Task: estimate the r2SCAN+rVV10 with PBEsol's Born charges and ε∞ result for (Al, H) co-doped rutile TiO2 (1 Ti-site Al and 1 interstitial H in 8 f.u.) (lowest arrangement found, (110) film clamped to the lattice of IrO2, space group P1, the ideal rutile cell's axes a ≤ b, single domain at 0 K and fixed strain) (remark: this method missed its lab check; the cell is polar, so this may be a frozen ferroelectric's response; r2SCAN+rVV10 missed a lab check of how strain shifts anatase's soft mode; undoped rutile TiO2 comes out much too soft).
Answer: polarization induced by 1 MV/cm (normal to the film, in the softer sense) 8.72 μC/cm² and energy density stored at 1 MV/cm (normal to the film, in the softer sense) 4.46 J/cm³

Q: What does r2SCAN+rVV10 with PBEsol's Born charges and ε∞ give for perovskite SrTiO3 ((001) film clamped to the lattice of LaNiO3, space group I4cm, pseudocubic axes a ≤ b, single domain at 0 K and fixed strain) (remark: this method missed its lab check; the cell is polar, so this may be a frozen ferroelectric's response; r2SCAN+rVV10 missed a lab check of how strain shifts anatase's soft mode; omits the quantum motion that keeps real SrTiO3 non-polar)?
A: The polarization induced by 1 MV/cm (normal to the film, in the softer sense) is 5.05 μC/cm² and the energy density stored at 1 MV/cm (normal to the film, in the softer sense) is 2.72 J/cm³.

Q: What does DFT (LDA) give for rutile-type TiO2 with 2 substitutional Ga on the Ti sublattice and 1 vacancy on the O sublattice per 8-formula-unit cell (lowest arrangement found, (110) film at 0% biaxial strain, space group Cm, the ideal rutile cell's axes a ≤ b, single domain at 0 K and fixed strain) (remark: the same calculation in r2SCAN+rVV10 missed its lab check; functionals disagree on whether it's polar; for one orientation of the dopants; r2SCAN+rVV10 missed a lab check of how strain shifts anatase's soft mode; undoped rutile TiO2 comes out much too soft)?
A: The polarization induced by 1 MV/cm (normal to the film, in the softer sense) is 7.84 μC/cm² and the energy density stored at 1 MV/cm (normal to the film, in the softer sense) is 4.03 J/cm³.

Task: estimate the DFT (LDA) result for rock-salt MgO with 1 Be for Mg in 16 formula units ((001) film clamped to the lattice of TiN, space group Cm, pseudocubic axes a ≤ b, single domain at 0 K and fixed strain) (remark: not checked against measurements; r2SCAN+rVV10 missed a lab check of how strain shifts anatase's soft mode; r2SCAN+rVV10 misses the rise in permittivity seen in real (Be,Mg)O films).
Answer: polarization induced by 1 MV/cm (normal to the film, in the softer sense) 0.76 μC/cm² and energy density stored at 1 MV/cm (normal to the film, in the softer sense) 0.38 J/cm³

Q: What does r2SCAN+rVV10 with PBEsol's Born charges and ε∞ give for SrTiO3 (perovskite, 4 f.u. cell, 1 Ba in place of Sr) ((111) film clamped to the lattice of SrRuO3, space group Pm, pseudocubic axes a ≤ b ≤ c, single domain at 0 K and fixed strain) (remark: this method missed its lab check; functionals disagree on how polar it is; for one orientation of the dopants; seems to include a switch that may be irreversible; the cell is polar, so this may be a frozen ferroelectric's response; r2SCAN+rVV10 missed a lab check of how strain shifts anatase's soft mode; omits the quantum motion that keeps real SrTiO3 non-polar)?
A: The polarization induced by 1 MV/cm (normal to the film, in the softer sense) is 50.64 μC/cm² and the energy density stored at 1 MV/cm (normal to the film, in the softer sense) is 3.48 J/cm³.

Task: estimate the r2SCAN+rVV10 with PBEsol's Born charges and ε∞ result for perovskite PbTiO3 ((001) film at -2% biaxial strain, space group P4mm, pseudocubic axes a ≤ b, single domain at 0 K and fixed strain) (remark: this method missed its lab check; the cell is polar, so this may be a frozen ferroelectric's response; r2SCAN+rVV10 missed a lab check of how strain shifts anatase's soft mode).
Answer: polarization induced by 1 MV/cm (normal to the film, in the softer sense) 2.29 μC/cm² and energy density stored at 1 MV/cm (normal to the film, in the softer sense) 1.18 J/cm³

Q: What does r2SCAN+rVV10 with PBEsol's Born charges and ε∞ give for perovskite SrTiO3 with 1 Sr replaced by La and 1 Ti by Al in a supercell of 4 formula units (lowest arrangement found, (001) film at +1% biaxial strain, space group P1, pseudocubic axes a ≤ b, single domain at 0 K and fixed strain) (remark: this method missed its lab check; for one orientation of the dopants; the cell is polar, so this may be a frozen ferroelectric's response; r2SCAN+rVV10 missed a lab check of how strain shifts anatase's soft mode; omits the quantum motion that keeps real SrTiO3 non-polar)?
A: The polarization induced by 1 MV/cm (normal to the film, in the softer sense) is 4.95 μC/cm² and the energy density stored at 1 MV/cm (normal to the film, in the softer sense) is 2.46 J/cm³.

Q: What does r2SCAN+rVV10 with PBEsol's Born charges and ε∞ give for SrTiO3 (perovskite, 4 f.u. cell, 1 Zr in place of Ti) ((001) film at +1% biaxial strain, space group P1, pseudocubic axes a ≤ b, single domain at 0 K and fixed strain) (remark: this method missed its lab check; for one orientation of the dopants; seems to include a switch that may be irreversible; the cell is polar, so this may be a frozen ferroelectric's response; r2SCAN+rVV10 missed a lab check of how strain shifts anatase's soft mode; omits the quantum motion that keeps real SrTiO3 non-polar)?
A: The polarization induced by 1 MV/cm (normal to the film, in the softer sense) is 26.70 μC/cm² and the energy density stored at 1 MV/cm (normal to the film, in the softer sense) is 8.86 J/cm³.